trigonal GeSi2C2Sn (P3m1), (11-20) facet, 7.1 Å thick layer | r2SCAN+D3(BJ)-ATM | surface energy: 1.18 J/m^2
hexagonal CuCo (P-6m2), (11-20) facet, 7.4 Å thick layer | DFT (PBE) (remark: doubtful: it includes the strain energy of another functional's geometry) | surface energy: 2.37 J/m^2
CoAg (R-3m), (11-20) surface, 5.4 Å film | WC (remark: doubtful: it includes the strain energy of another functional's geometry) | surface energy: 1.64 J/m^2
tellurium-I, (0001) facet, 4.0 Å thick layer | DFT (PBEsol) | surface energy: 0.61 J/m^2
monoclinic MoW2Ta (C2/c), (001) facet, 6.8 Å thick layer | r2SCAN+rVV10 (remark: doubtful: it includes the strain energy of another functional's geometry) | surface energy: 3.60 J/m^2
c-boron nitride, (110) facet, 3.8 Å thick layer | r2SCAN meta-GGA | surface energy: 3.24 J/m^2
rhombohedral Cu3InO2 (R-3m), (0001) facet, 6.5 Å thick layer | DFT (PBEsol) | surface energy: 0.17 J/m^2
orthorhombic zirconium diphosphide (Pnma), (010) facet, 5.2 Å thick layer | PET-MAD-S 1.6 (machine-learned potential) | surface energy: 1.22 J/m^2
C40 tantalum disilicide (P6_422), (0001) facet, 4.4 Å thick layer | DFT (PBEsol) | surface energy: 2.42 J/m^2
zinc blende cadmium selenide, (110) facet, 8.6 Å thick layer | PET-OMat-S (machine-learned potential) | surface energy: 0.26 J/m^2
Sm-type lithium metal, (11-20) facet, 6.1 Å thick layer | MEAM (force field) | surface energy: 0.40 J/m^2
orthorhombic ReW3 (Immm), (010) facet, 6.6 Å thick layer | MACE-MPA-0 (machine-learned potential) | surface energy: 2.98 J/m^2
monoclinic Al3NPSb (Cm), (010) facet, 5.4 Å thick layer | r2SCAN+D3(BJ) (remark: doubtful: it includes the strain energy of another functional's geometry) | surface energy: 0.91 J/m^2
monoclinic VTaO5 (P2_1/m), (010) facet, 7.4 Å thick layer | vdW-DF-cx (remark: doubtful: it includes the strain energy of another functional's geometry) | surface energy: 0.75 J/m^2
GeSiO4 (P21212), (010) surface, 9.4 Å film | DFT (PBEsol) (remark: doubtful: it includes the strain energy of another functional's geometry) | surface energy: 1.26 J/m^2
δ′-NbN (P63/mmc), (10-10) surface, 12.8 Å film | PET-MAD-S 1.6 (machine-learned potential) | surface energy: 2.35 J/m^2